Simulation summary

- Bi3SbO8 (P-1): r2SCAN+D3(BJ)-ATM (remark: doubtful: it includes the strain energy of another functional's geometry) ΔE_mix vs. C2/c BiO2 and C2/c SbO2 -107.6 meV atom⁻¹